HISS + one-dimensional multiphonon theory with HSE06 coupling run on wurtzite ZnO [P63mc], vanadium (V, which isn't a vacancy) on Zn's site, net spin 0 μB at charge +3 and 1 μB at charge +2 (remark: from an extrapolated curve; other routes probably dominate; depends on where the coupling is taken; such values missed their lab check badly, and real capture can be far faster) finished: direct multiphonon electron capture cross-section at room temperature, charge state +3 = 2.3e-21 cm²